Computed values

Pd2Pt6Si [#71]; PET-MAD-S 1.6 (machine-learned potential) (remark: doubtful: the cell and its end members may not have kept one structure); alloy formation enthalpy from the I4/mmm parent compounds Pd8Si and Pt8Si: -10.07 meV atom⁻¹
Cs2PSe5 [#2], As replacing P (As_P), substituted fraction x = 1/4; DD-PBE0; calculated largest energy gap near the Fermi level: 2.753 eV; calculated gap between the highest occupied and lowest unoccupied levels: 2.753 eV
Ir5Al6 (001) [#71], 19.0 Å slab; r2SCAN+rVV10; surface formation energy: 2.18 J/m2
AcSCl [#216], Se replacing Cl (Se_Cl), substituted fraction x = 1/16; TASK; net μ_spin per cell: 0.988 μB; maximum local spin moment: 0.277 μB
Sc4PdIn3 [#123]; DFT (r2SCAN); N(E) within ~0.2 eV of EF: 0.657 states/eV per atom
thortveitite-type manganese(II) diarsenate (110), 10.4 Å slab; hybrid DFT (HSE06) (remark: not the ground state); EA: 3.73 eV
Pd5Au2Cu [#55], Li replacing Pd (Li_Pd) (site 3 of 3), substituted fraction x = 1/20; DFT (PBEsol); N(E) within ~0.4 eV of EF: 1.015 states/eV per atom
HgIn4As4Se [R3m]; TM (remark: doubtful: it includes the strain energy of another functional's geometry); ΔEf: -0.17 eV per atom
Cs4Pd2Te3Se [#6]; DFT (PBEsol); electron band mass: 0.75 m₀
CuAgZnBr4 [#16]; DFT (r2SCAN); harmonic average of the effective mass of holes over crystal directions: 1.373 m₀; arithmetic mean of the Voigt and Reuss shear moduli: 6.21 GPa; Young's modulus (Voigt–Reuss–Hill average): 17.01 GPa; maximum zone-centre vibrational frequency of the computational cell: 206.3 cm^-1; alloy formation enthalpy from the P-42m parent compounds Cu2ZnBr4 and Ag2ZnBr4: 3.822 meV atom⁻¹; Poisson's ratio νH in the Hill approximation: 0.370
Rb2ZnGe [#63], neutral Zn-on-Ge antisite defect (Zn_Ge), supercell size: 32 atoms; revM11; net μ_spin per cell: 2 μB; maximum local spin moment: 0.187 μB
Sc3CuZn3Si2 [P-62m], (10-10) surface, 16.6 Å film; DFT (r2SCAN); N(E) within ~0.2 eV of EF: 0.393 states/eV per atom
NdAl2Ge2 (11-20) [#164], 4.2 Å slab; DFT (PBEsol); E_vac − EF: 3.85 eV
La2Cu3GaGe4 [#115], Pb replacing Ge (Pb_Ge) (site 1 of 3), substituted fraction x = 1/16; DFT (r2SCAN); unit cell dimension a: 4.288 Å; cell length c: 10.27 Å; average distance from the dopant site to its 4 nearest neighbors: 2.648 Å; relative variation of the volume per atom: 1.514 %
Y2Sc3InN6 [#10], O replacing N (O_N) (next to 4 Sc and 2 Y), substituted fraction x = 1/12; SOGGA; calculated largest energy gap near the Fermi level: 0.553 eV; calculated gap between the highest occupied and lowest unoccupied levels: 0.000 eV
Ta3MoZn8 [#156], neutral Zn vacancy (V_Zn) (site 3 of 4), supercell size: 36 atoms; DFT (r2SCAN); mean radial displacement of the defect's first coordination shell (positive outward): -0.046 Å; maximum change in position of a host atom: 0.233 Å
SnSSe [#24], As replacing Se (As_Se), doped with 10% arsenic; hybrid DFT (HSE06); unit cell dimension a: 5.984 Å; lattice parameter b: 6.229 Å; cell length c: 10.16 Å; average distance from the dopant site to its 2 nearest neighbors: 2.623 Å; relative variation of the volume per atom: -0.642 %
cadmium diarsenide [#98], Ta replacing Cd (Ta_Cd), substituted fraction x = 1/8; MS2 (remark: doubtful: the moment doesn't fit the electron count, so bands are partly filled on this k-mesh); net μ_spin per cell: 1.148 μB; maximum local spin moment: 0.701 μB
MgPb3TeS2Se [#1]; DFT (PBEsol); crystal density: 7.212 g/cc; average distance from each atom to its closest neighbor: 2.805 Å; unit cell dimension a: 7.307 Å; lattice parameter b: 8.377 Å; cell length c: 8.425 Å; average distance from S to its 6 nearest neighbors: 2.947 Å
In2SSe2 [C2/m], sheet, 2 layers; r2SCAN+D3(BJ); harmonic average of the effective mass of holes over crystal directions: 0.337 m₀
FrLi3S2 [#164]; hybrid DFT (HSE06); mean atomic volume: 34.0 Å^3/atom
LaScAl4 [F-43m]; rMS-RPBEl; N(E) within ~0.4 eV of EF: 0.599 states/eV per atom
Rb3K3Cd6AsP5 [#157]; hybrid DFT (HSE06); crystal density: 3.971 g/cc; average distance from each atom to its closest neighbor: 2.912 Å; unit cell dimension a: 7.684 Å; cell length c: 10.45 Å; average distance from P to its 3 nearest neighbors: 2.549 Å; average distance from As to its 3 nearest neighbors: 2.622 Å
ZnGeH6 [R-3], Cu substituting for Zn, 1 in 4; DFT (PBEsol); N(E) within ~0.4 eV of EF: 0.087 states/eV per atom
MgIn2CuAl3Ge2 [Amm2]; DFT (PBEsol); N(E) within ~0.4 eV of EF: 0.351 states/eV per atom; alloy formation enthalpy from the P-62m parent compounds Mg3CuAl3Ge2 and In3CuAl3Ge2: 11.23 meV atom⁻¹
RhAl3 [#194]; PET-MAD-S 1.6 (machine-learned potential); elastic constant C44: 47.40 GPa; Poisson's ratio νH in the Hill approximation: 0.311; longitudinal wave speed cL in a polycrystal: 6.411 km s⁻¹; transverse acoustic velocity vT in polycrystalline form: 3.359 km s⁻¹; Debye temperature from elastic constants: 451.4 K
Cs2Fe2TeI7 [#1], intermediate pair configuration; WC (remark: not the ground state); net μ_spin per cell: 18 μB; maximum local spin moment: 3.664 μB
HfAu8 [#139]; vdW-DF2; calculated electronic band gap: 0.00 eV
In4Ga2TeSe5 [#156]; r2SCAN+D3(BJ); unit cell dimension a: 3.986 Å; cell length c: 25.12 Å
Hf2Ta3, (001)-oriented slab, film thickness ~9 Å, {433}-oriented with respect to the parent cubic axes; DFT (r2SCAN); E_vac − EF: 3.41 eV
Hg3ZnSe4 [I-42m]; DFT (PBEsol); unit cell dimension a: 6.016 Å; cell length c: 12.02 Å; crystal density: 7.505 g/cc; average distance from each atom to its closest neighbor: 2.528 Å; average distance from Hg to its 4 nearest neighbors: 2.660 Å
ScNiSn [#216], Au replacing Ni (Au_Ni), substituted fraction x = 1/8; SG4; N(E) within ~0.4 eV of EF: 0.851 states/eV per atom